Calculated properties

Si-I, Cr_Si, charge -1, spin 3/2, about C3v symmetry, nucleus: Si with 4 Si at 2.34 to 2.36 Å, 5.86 Å from the atom with the most spin, mean of 3 alike; PBEsol on HSE06 geometries (remark: the isotropic part lacks core polarization); isotropic HFCC of ²⁹Si: -5.20 MHz; b(²⁹Si) (A∥ = a + 2b): -0.06 MHz